monoclinic In6PSb5 in Cm, #8, neutral phosphorus antisite on the antimony site (P_{Sb}) (site 2 of 5), 36-atom cell, from the pure elements
functional: HSE06
remark: doubtful: it includes the strain energy of another functional's geometry
formation energy E_f: 0.19 eV

orthorhombic MgGeN2 in Pna21, Ru substituting for Ge, 1 in 8
functional: r2SCAN
substitution energy: 3.49 eV